DFT results

amorphous SiO<sub>2</sub> with a surface concentration of 1.4 free –OH sites/nm², etch step (*O)3Si(OH) + HF(g) → (*O)3SiF + H2O(g) (HF replacing OH), four-coordinate Si site, Si-O = 1.62/1.64/1.64/1.66 Å in the initial state, 1.62 Å bond dissociates, 1.45 nm² periodic cell / rev-vdW-DF2//r2SCAN+rVV10 (remark: not checked against measurements; one patch of a glass that a learned potential made; one site of one small amorphous model; the surface is metastable, as it has a lower form) / binding energy of the reactant to the surface (negative if bound): -0.59 eV